First-principles data

α-aluminum(III) oxide, aluminum-site silicon adjacent to aluminum-site silicon (Si_Al–Si_Al), charge +1, spin 1/2, about C1 symmetry, nucleus: O with 1 Si at 1.73 Å and 3 Al at 1.89 to 2.10 Å, 1.73 Å from the atom with the most spin; r²SCAN on HSE06 geometries (remark: this charge is never the stable one; in a test radical the isotropic part was over 25% off the all-electron value); isotropic hyperfine interaction with the oxygen-17 nucleus: -114 MHz; ¹⁷O anisotropic HFCC A_aniso (A∥ = A_iso + 2A_aniso): -9.04 MHz
interstitial O near the a-HfO2/a-InGaZnO4 interface, inside the amorphous HfO2 film, 5.5 Å off interface 2, +2 state bonded to 2 hafnium and 1 oxygen, -2 state bonded to 3 hafnium; TASK (remark: one site in one model; shallow levels aren't counted; the defect moves or rebonds away from this site); equilibrium charge state for E_F = E_VBM of a-InGaZnO4: 2 e; stable charge state with the Fermi level at the conduction band minimum of a-InGaZnO4: -2 e
monoclinic gallium sesquioxide, gallium-site niobium (Nb_Ga), on Ga bonded to 6 O at 2.00 Å on average, magnetization 0 μB per cell at charge +2 and 1 μB per cell at charge +1; DD-r²SCAN (remark: the host also self-traps holes; such values missed their lab check); photon energy of vertical emission on hole capture at charge +1, if radiative: 2.49 eV; E_abs for hole photoemission to the valence band from q = +2 (vertical): 4.78 eV
a-Y2Si2O7, one N2 molecule, deepest energy well in a single cell, centered 2.39 Å from the closest atom of the undisturbed matrix, with a closest contact of 2.54 Å between N and O; r²SCAN on r²SCAN+rVV10 geometries (remark: not checked against measurements; a learned potential made the glass); solution energy E_sol (gas-phase reference, negative = bound): 0.83 eV
monoclinic zirconium(IV) oxide [P2_1/c, No. 14], fluorine interstitial defect adjacent to zirconium-site aluminum (F_i–Al_Zr), charge -1, spin 1/2, about C1 symmetry, nucleus: O with 3 Zr at 2.05 to 2.11 Å, 4.6 Å from the atom with the most spin; HSE06 hybrid DFT (remark: this charge is never the stable one); p-projected spin magnetization within the atom's PAW sphere: 0.014 electrons
HCOOH* → COOH* + H* on Ir(211) already carrying 9.1 × 10¹⁴ CO/cm², 1.09 nm² surface supercell; RPBE//rev-vdW-DF2 (remark: the clean surface's value is doubtful); transition-state energy relative to that on the clean surface, both referenced to the gas phase: 1.71 eV
Si0.5Ge0.5(100)(2×1) with two H per dimer (one on each atom), etch step (*GeH)(*Si)2SiH + H(g) → (*Si)2SiH2 + *GeH• (H• breaking the Si-Ge dimer bond, from the Si side), at a site with one Si that starts bonded to H at 1.49, Si at 2.35, Si at 2.36 and Ge at 2.46 Å, whose 2.46 Å bond breaks, 1.22 nm² cell; RPBE//r²SCAN+rVV10 (remark: not checked against measurements; one random arrangement of the alloy); relative energy of the product (separated reactants = 0): -1.32 eV
amorphous In-Zn oxide (In:Zn = 1:3), In atom (bonded to 6 O; to 5 O without the defect; 3.31 Å from the defect) at an O vacancy with one H 3.7 Å away (charge -1; as H on metal; the missing O was bonded to 4 Zn; the metals nearest to the vacant site are Zn at 1.3 Å, Zn at 1.7 Å, Zn at 1.7 Å, Zn at 2.8 Å and In at 3.3 Å); r2SCAN meta-GGA (remark: such values missed their lab check, which had only other elements; a learned potential made the glass; it may ionize in a larger cell; metals trap two of the electrons, and in HSE06 such forms are almost never as stable as charge +1; includes a lasting rearrangement of the glass); ¹¹⁵In quadrupolar coupling constant C_Q: 138 MHz; EFG tensor asymmetry: 0.40
rutile-structured TiO2 with 2 indium substituted for titanium and 2 interstitially incorporated hydrogen per 8 formula units, most stable configuration found, fully relaxed, Pm symmetry, ideal rutile axes, a ≤ b; DFT (PBEsol) (remark: not checked against measurements; the cell is polar, so this may be a frozen ferroelectric's response; undoped rutile TiO2 comes out much too soft; includes local shifts around the defects); ionic polarisation using formal charges: 5.3 μC/cm²
bare TiO2(110) in the rutile structure, ordered monolayer of the alcohol C10H5F17O (R-OH → RO* + H*, R = 1H,1H,2H,2H-perfluorodecyl, H* on a surface anion), areal density 3.49 nm⁻², 2-molecule supercell; BEEF-vdW on rev-vdW-DF2 geometries (remark: not checked against measurements; sensitive to the slab's thickness; protons moved, so the layer isn't quite the equation's product); energy of reaction per attached molecule starting from the unfunctionalised substrate and the gas (negative if downhill): -1.73 eV
polar orthorhombic HfO2 (space group Pca2_1) with 12.5% of the cations replaced by Y and 6.25% by Mo, σ = 0, single SQS configuration, Hf26Y4Mo2O64; DFT-LDA; mean static k value at fixed strain: 23.1; clamped static relative permittivity along a (long axis): 19.8; static dielectric tensor component ε_22 at constant strain: 25.8; low-frequency dielectric constant along [001], the polar axis, at constant strain: 23.5
hafnium(IV) oxide [Pca2_1, No. 29], hafnium-site scandium adjacent to oxygen-site nitrogen (Sc_Hf–N_O), charge +3, spin 1/2, on the O site with 3 Hf at a mean 2.10 Å, about C1 symmetry, nucleus: Sc with 6 O at 1.96 to 2.27 Å and 1 N at 2.29 Å, part of the defect, 2.29 Å from the atom with the most spin; r²SCAN on HSE06 geometries (remark: the electron may be partly the host's own); N↑ − N↓ in the atom's Voronoi cell: 0.015 electrons
Si(100)-(2×1), with one Cl on each dimer atom, N atom (in C6H18AlN3; bonded to 2 C and Al, and to Si of the surface) of reacted Al(NMe2)3 (turned into C6H18AlClN3 (with Cl from the slab, on Si)), coverage 0.85 per nm²; PBEsol ΔSCF on r²SCAN+rVV10 geometries (remark: its lab check passed, but had no case like this; other products may be lower); N 1s binding energy (referenced to the vacuum level of the adsorbate-free surface, calibrated to one measured line): 404.66 eV
hydroxylated wurtzite ZnO(0001), with 5.6 bridging OH per nm², surface Zn atom (bonded to 3 O, and to F of the adsorbate; 1.4 Å below the adsorbate-free surface's top heavy atom) beside reacted ClF3 (split into ClF2 (on O and Zn) and F (on Zn)), coverage 0.92 per nm²; r²SCAN on r²SCAN+rVV10 geometries (remark: the slab has an unscreened polarization field; other products may be lower); Q_Bader of Zn (ground state): 1.30 e; q_Bader(Zn) with the core hole (hole charge included): 1.88 e
polar orthorhombic ZrO2 (space group Pca2_1) with 6.25% of the cations replaced by Sc and 3.12% by Mo, zero pressure, single Zr29Sc2MoO64 SQS realization, uniform (no nucleation or domain walls) switching through the tetragonal phase; HSE06 on r²SCAN+rVV10 geometries; computed band gap (at the transition state): 3.55 eV
polar orthorhombic Hf0.5Zr0.5O2 (space group Pca2_1) with 3.12% of the cations replaced by Ba and 3.12% by W, σ = 0, single SQS configuration, Hf15Zr15BaWO64; r²SCAN+rVV10; mean static k value at fixed strain: 25.1; clamped static relative permittivity along a (long axis): 21.6; static dielectric tensor component ε_22 at constant strain: 27.4; low-frequency dielectric constant along [001], the polar axis, at constant strain: 26.2
α-quartz SiO2(0001), initially bare and closed by siloxane bridges, with 3.5 HF per nm² added, recoil ejection of SiF(OH) from the surface, outward normal recoil of the entire SiF(OH) group, E = 19.79 eV (2 Si-O bonds to the substrate, Si depth 2.08 Å from the topmost atom), 1.44 nm² lateral cell, 0 K, 1 trajectory, ejected fragment = kicked atoms + ligands carried along − any that split off; r²SCAN molecular dynamics; out-of-plane kinetic energy of the departing fragment at 7.01 fs: 17.01 eV; out-of-plane kinetic energy of the departing fragment at 14.2 fs: 12.58 eV; out-of-plane kinetic energy of the departing fragment at 23.18 fs: 8.00 eV; out-of-plane kinetic energy of the departing fragment at 35.92 fs: 3.55 eV; out-of-plane kinetic energy of the departing fragment at 66.17 fs: 0.36 eV; out-of-plane kinetic energy of the departing fragment at 119.6 fs: 0.12 eV
Si32P4O74 model of phosphosilicate glass with one phosphorus atom per eight silicon atoms, reaction Si-O + H2S → Si-SH + H-O of one molecule with one Si-O bond, for one 1.63 Å Si–O bond selected for low product energy, attacked Si coordinated by 4 O, leaving O by 2 Si, Si–O–Si angle 137°; PBE0-D3(BJ) on r²SCAN+rVV10 geometries (remark: the same calculation in r2SCAN+rVV10 missed its lab check on reaction energies; the glass is a bond-switching model); energy change on reaction, starting from the free gas and the gas-free glass (negative when favoured): 0.02 eV
tungsten(IV) selenide, Se recoil, 2H polytype, coordinated by 3 W, 150-atom supercell, T = 0 K, r2SCAN+rVV10 lattice parameters, recoil direction about 3° from [000-1] and 128° from the direction to a bonded neighbor, impact parameter 0.2 Å with the W atom 4.9 Å ahead, single trajectory at a recoil energy of 46.9 eV; r²SCAN molecular dynamics; time of maximum potential energy: 128.7 fs; PKA displacement at the potential energy maximum: 1.80 Å; closest approach between any two selenium atoms in the cell: 1.91 Å; minimum Se–W distance reached in the cell: 1.61 Å; closest approach between any two tungsten atoms in the cell: 2.70 Å
the reaction C2H4* → 2 CH2* on Al/Cu-terminated θ-CuAl2(101); r²SCAN+rVV10//rev-vdW-DF2 (remark: not checked against measurements); reaction energy for separately adsorbed reactants and products: 0.13 eV
cubic Y2O3 [Ia-3], Hf on Y's site next to N on O's site, charge 0, on the Y site with 6 O at 2.25 to 2.33 Å, atom: O with 1 Hf at 2.12 Å and 3 Y at 2.33 to 2.38 Å, 2.1 Å from the defect; HSE06 ΔSCF on r²SCAN geometries (remark: such values missed their lab check); O 1s core-level shift relative to the perfect crystal: 0.21 eV
4H-carborundum, silicon-site iridium (Ir_Si), 4H polytype, charge -1, spin 1, on the hexagonal site of Si, about Cs symmetry, nucleus: C with 3 Si at 1.84 to 1.85 Å and 1 Ir at 2.04 Å, 2.04 Å from the atom with the most spin; DD-PBE0 on HSE06 geometries (remark: the ground state is unsure); isotropic ¹³C hyperfine coupling constant: 3.55 MHz; dipolar part of the ¹³C hyperfine interaction, (A∥ − A_iso)/2: 5.41 MHz; N↑ − N↓ in the atom's Voronoi cell: 0.158 electrons
gallium monophosphide, gallium antisite on the phosphorus site (Ga_P), charge state 0, S = 1, approximately C_3v symmetry; HSE06 hybrid DFT (remark: the ground state is unsure); integrated spin density summed over all Ga sites: 1.32 electrons; integrated spin density summed over all P sites: 0.68 electrons
amorphous phase of InGaZnO4 (270 K/ps quench), Zn atom (bonded to 4 O; to 5 O without the defect; 2.36 Å from the defect) at an O vacancy with one H 3.5 Å away (charge -1; as H on metal; the missing O was bonded to 1 In and 3 Zn; the metals nearest to the vacant site are In at 1.6 Å, In at 1.8 Å, Zn at 2.0 Å, Zn at 3.6 Å and In at 3.9 Å); HSE06 on r²SCAN geometries (remark: such values missed their lab check; a learned potential made the glass; metals trap two of the electrons, and in HSE06 such forms are almost never as stable as charge +1; includes a lasting rearrangement of the glass); ⁶⁷Zn C_Q: 25.7 MHz